Calculated properties

## YThAsTe2 (space group #11)
r²SCAN+rVV10 results
density: 6.54 g/cm3
decomposition energy (negative if stable): 103 meV/atom
cohesive energy per atom: 5.25 eV per atom

## Fe2Co13 (space group #2)
r2SCAN results
density: 8.87 g/cm3
decomposition energy (negative if stable): 54 meV/atom
cohesive energy per atom: 4.72 eV per atom
electronic density of states at the Fermi level N(EF): 0.66 per eV per atom

## Li3TaTe4 (space group I-43m)
r2SCAN results
density: 5.82 g/cm3
decomposition energy (negative if stable): 73 meV/atom
cohesive energy per atom: 3.49 eV per atom

## ZnSe2O5 (space group Pbcn)
r²SCAN+rVV10 results
density: 4.77 g/cm3
decomposition energy (negative if stable): -11 meV/atom
cohesive energy per atom: 3.73 eV per atom

## Hf3SnO8 (space group #13)
r2SCAN results
density: 8.91 g/cm3
decomposition energy (negative if stable): 31 meV/atom
cohesive energy per atom: 7.06 eV per atom

## ZnTiN2 (space group #4)
r²SCAN+rVV10 results
density: 4.92 g/cm3
decomposition energy (negative if stable): 35 meV/atom
cohesive energy per atom: 5.12 eV per atom

## Li2WO4 (space group #122)
r2SCAN results
density: 4.95 g/cm3
decomposition energy (negative if stable): 18 meV/atom
cohesive energy per atom: 5.62 eV per atom

## Hf9Pd8Sn7 (space group #216)
r2SCAN results
density: 10.66 g/cm3
cohesive energy per atom: 5.36 eV per atom

## Ti24Nb2O53 (space group C2)
r²SCAN+U results
density: 4.01 g/cm3
decomposition energy (negative if stable): 35 meV/atom

## Pb2Se3 (space group #166)
r²SCAN+rVV10 results
density: 7.91 g/cm3
decomposition energy (negative if stable): 184 meV/atom
cohesive energy per atom: 3.21 eV per atom
electronic density of states at the Fermi level N(EF): 0.50 per eV per atom

## Ca3GeS4 (space group #42)
r2SCAN results
density: 2.90 g/cm3
cohesive energy per atom: 4.63 eV per atom

## Ba35HgO36 (space group P3m1)
r2SCAN results
density: 6.29 g/cm3
decomposition energy (negative if stable): 33 meV/atom
cohesive energy per atom: 5.09 eV per atom

## Zr4Pt4In3Te (space group #215)
r2SCAN results
density: 10.26 g/cm3
decomposition energy (negative if stable): 23 meV/atom
cohesive energy per atom: 5.56 eV per atom
electronic density of states at the Fermi level N(EF): 1.00 per eV per atom

## Cs2HfO3 (space group #62)
r²SCAN+rVV10 results
density: 6.13 g/cm3
decomposition energy (negative if stable): 78 meV/atom
cohesive energy per atom: 5.48 eV per atom

## Ca2CdO3 (space group C2/m)
r²SCAN+rVV10 results
density: 5.00 g/cm3
decomposition energy (negative if stable): 0 meV/atom
cohesive energy per atom: 5.02 eV per atom

## CoIr2 (space group #187)
r2SCAN results
density: 18.39 g/cm3
decomposition energy (negative if stable): 37 meV/atom
cohesive energy per atom: 6.29 eV per atom
electronic density of states at the Fermi level N(EF): 0.85 per eV per atom

## Li2ScSiN3 (space group #12), spin polarization neglected
r2SCAN results
density: 3.02 g/cm3
cohesive energy per atom: 4.97 eV per atom

## Y2Bi4O8Te (space group #123)
r²SCAN+rVV10 results
density: 7.37 g/cm3
decomposition energy (negative if stable): 1 meV/atom
cohesive energy per atom: 5.05 eV per atom

## MgNi4O5 (space group P63/mmc)
r²SCAN+U results
density: 6.12 g/cm3
decomposition energy (negative if stable): 26 meV/atom

## PbO2 (space group #186)
r²SCAN+rVV10 results
density: 9.45 g/cm3
decomposition energy (negative if stable): 146 meV/atom
cohesive energy per atom: 3.82 eV per atom
experiment: PbO2 (P42/mnm): density 9640 kg/m³ (298 K), cohesive energy 232 kcal/mol

## Ba3La5Ga12 (space group R-3m)
r²SCAN+rVV10 results
density: 5.71 g/cm3
cohesive energy per atom: 3.91 eV per atom
electronic density of states at the Fermi level N(EF): 0.575 per eV per atom

## CsLa3Ni8Ge8 (space group #13)
r2SCAN results
density: 6.95 g/cm3
decomposition energy (negative if stable): 37 meV/atom
cohesive energy per atom: 4.60 eV per atom
electronic density of states at the Fermi level N(EF): 0.61 per eV per atom

## Mg5CdO6 (space group #12)
r2SCAN results
density: 4.56 g/cm3
decomposition energy (negative if stable): 55 meV/atom
cohesive energy per atom: 4.85 eV per atom

## MnFe3N4 (space group #215)
r2SCAN results
density: 5.32 g/cm3
decomposition energy (negative if stable): 43 meV/atom
cohesive energy per atom: 4.76 eV per atom
electronic density of states at the Fermi level N(EF): 0.32 per eV per atom